[r²SCAN] SnPbSi4Ge6 (C2): mean distance from Sn to its 4 nearest neighbours = 2.620 Å, mean distance from Pb to its 4 nearest neighbours = 2.667 Å
[r²SCAN] Hf4CN (Cmmm, orthorhombic), tungsten substitutional on hafnium (W_Hf) (next to 2 C and 1 N), 1 out of 16: lattice constant a = 7.564 Å, lattice constant b = 7.497 Å, lattice constant c = 3.268 Å, mean distance from the doped site to its 3 nearest neighbours = 2.165 Å, change in volume per atom = -1.761 %
[PBEsol] (010) ordered Mg0.2Cd0.8Se0.2Te0.8 surface (Cm, monoclinic), 6.8 Å thick film: ionization potential = 5.4 eV
[MS-PBEl] cesium hexafluorotitanate (Cs2TiF6) (Fm-3m, cubic), (110) face, 12.7 Å thick film: calculated band gap = 5.4 eV
[r²SCAN] (010) AuAg4Al surface (Cmmm, orthorhombic), 6.3 Å thick film (remark: doubtful: the k-mesh, or the interpolation on it, may be too coarse): work function = 4.4 eV
[PBEsol] (001) tetragonal cesium superoxide surface (I4/mmm, tetragonal), 7.1 Å thick film: density of states within about 0.2 eV of the Fermi level = 2.242 states/eV per atom
[PBEsol] (10-11) Li3In2 surface (R-3m, rhombohedral), 3.9 Å thick film: density of states within about 0.2 eV of the Fermi level = 0.693 states/eV per atom
[r²SCAN] GeSi5 (Cc, monoclinic): calculated widest gap near the Fermi level = 0.740 eV, calculated gap between filled and empty levels = 0.740 eV